Computed values

rocksalt tin arsenide [No. 225] by HSE06 (remark: not checked against measurements) => spin-summed Fermi surface area 31.8 Å⁻², average carrier speed at the Fermi level 16.4 ×10⁵ m/s, DOS at E_F 0.287 states/(eV atom)